Computed values

GGA-PBEsol run on Zr3CN2 (P-6m2, #187), substitutional P on the C site (P_C), 1/6 substitution finished: near-Fermi-level density of states (DOS, window half-width ≈ 0.4 eV) = 0.277 states/eV per atom
optPBE-vdW run on TiMnCoGe (110) surface (F-43m, #216), film thickness 6.1 Å finished: electron work function = 4.56 eV